With DFT-PBEsol, we obtain for the band of the symmetric C-H stretch of CH3 bonded to N (3 modes per cell) at the reacting site before the step O-H* + O-Hf(NEtMe)3* → (O)2Hf(NEtMe)2* + HNEtMe (earlier: Hf(NEtMe)4 binds at O-H and loses NEtMe as HNEtMe) on amorphous SiO2 with 4.1 OH per nm² (1.5 nm² cell) (remark: one small patch, and a learned potential made the glass) an average length of the bonds undergoing the stretching vibration of 1.111 angstrom.
With DFT-PBEsol, we obtain for the band of the antisymmetric C-H stretch of CH3 bonded to N (one mode per cell) at the reacting site after the step Si-H* + Hf(NEtMe)4 → Si-NEtMe* + HfH(NEtMe)3 on H-terminated Si(100)-(2×1) (one H per dimer atom) (1.2 nm² per periodic cell) (remark: the product may have lower forms) an average length of the bonds undergoing the stretching vibration of 1.104 angstrom.